At the rev-vdW-DF2 level, CrFCl2 (Immm) shows a formation energy from the elements of -1.72 eV/atom. According to BEEF-vdW, the Mn-Fe-Co-Pt compound MnFe$_9$CoPt (I4/mmm) (I4/mmm-ordered, unlike-pair fraction 100%) (remark: doubtful: it includes the strain energy of another functional's geometry) has a formation energy from the elements of -0.02 eV/atom. At the LDA level, the tantalum cobalt boride TaCo$_3$B$_2$ (P6/mmm) shows a formation energy from the elements of -0.53 eV/atom. At the r²SCAN level, the Hf-Fe-Cu compound Hf$_5$Fe$_4$Cu (P4/mmm) (remark: doubtful: it includes the strain energy of another functional's geometry) shows a formation energy from the elements of -0.15 eV/atom. At the r²SCAN level, Ga5NP2As2 (R3m) shows a formation energy from the elements of -0.33 eV/atom. At the revTPSS level, the strontium tin hydride Sr$_2$SnH$_8$ (C2/m) shows a formation energy from the elements of -0.17 eV/atom. At the MS-PBEl level, the scandium zinc mercury nitride Sc$_6$ZnHgN$_2$ (R32) (remark: doubtful: it includes the strain energy of another functional's geometry) shows a formation energy from the elements of -1.06 eV/atom. At the MS2 level, InB$_3$N$_4$ (Amm2) (remark: doubtful: it includes the strain energy of another functional's geometry) shows a formation energy from the elements of -0.35 eV/atom. According to PET-OMat-S (machine-learned potential), the palladium iridium silicide PdIr$_2$Si$_2$ (P$\bar{3}$m1) has a formation energy from the elements of -0.57 eV/atom. At the r²SCAN level, the Ca-Pb-Al compound Ca$_5$Pb$_4$Al (P4/mmm) shows a formation energy from the elements of -0.56 eV/atom. At the GGA-PBEsol level, PtLaSbO$_6$ (P$\bar{3}$1c) shows a formation energy from the elements of -1.89 eV/atom. At the HSE level, AlIn$_5$N$_4$P$_2$ (P3m1) (remark: doubtful: it includes the strain energy of another functional's geometry) shows a formation energy from the elements of -0.06 eV/atom.